Simulation summary

With r2SCAN meta-GGA, we obtain for cubic AlCa₃ (space group Pm3̄m) a net magnetic moment of 0.2 μB/atom.

With r2SCANh, we obtain for orthorhombic FeLa₃O₆ (space group Cmc2₁) (remark: the magnetic order is undecided) a net magnetic moment of 0.5 μB/atom.

With r2SCAN+rVV10, we obtain for orthorhombic AlS₆Y₃ (space group Cmc2₁) a net magnetic moment of 0.0 μB/atom.

With r2SCAN meta-GGA, we obtain for Rb4TiO4 (space group P-1) a net magnetic moment of 0.0 μB/atom.

With r2SCAN meta-GGA, we obtain for Mg3TaRh4 (space group Pmmm) a net magnetic moment of 0.0 μB/atom.

Calculations on Sc5AsSe4 (space group I4/m) with r2SCAN meta-GGA yield a net magnetic moment of 0.0 μB/atom.

With r2SCAN meta-GGA, we obtain for orthorhombic strontium hafnate (space group Pnma) a net magnetic moment of 0.0 μB/atom.

Calculations on Zn2In2O5 (space group R3m) with HSE06 hybrid DFT yield a net magnetic moment of 0.0 μB/atom.

With HSEsol, we obtain for tetragonal CuGaTe₄Zn₂ (space group I4̄2m) a net magnetic moment of 0.0 μB/atom.

With r2SCANh, we obtain for rhombohedral CBBF (space group R32) a net magnetic moment of 0.0 μB/atom.

With r2SCAN meta-GGA, we obtain for orthorhombic PtY₃ (space group Pnma) a net magnetic moment of 0.1 μB/atom.

Calculations on rhombohedral Cr₅O₁₄Sr₅ (space group R3̄m) with r2SCAN meta-GGA yield a net magnetic moment of 0.0 μB/atom.

With r2SCAN meta-GGA, we obtain for cubic ordered In₀.₈₇₅Al₀.₁₂₅P (space group F4̄3m) a net magnetic moment of 0.0 μB/atom.

With r2SCAN meta-GGA, we obtain for tetragonal CuSn₂Tb (space group P4/nmm) (remark: 4f moments left out) a net magnetic moment of 0.0 μB/atom.

With r2SCAN+rVV10, we obtain for cubic Cd₃Na (space group Fm3̄m) a net magnetic moment of 0.0 μB/atom.

With HSE06 hybrid DFT, we obtain for orthorhombic gallium antimonate (space group Cmmm) a net magnetic moment of 0.0 μB/atom.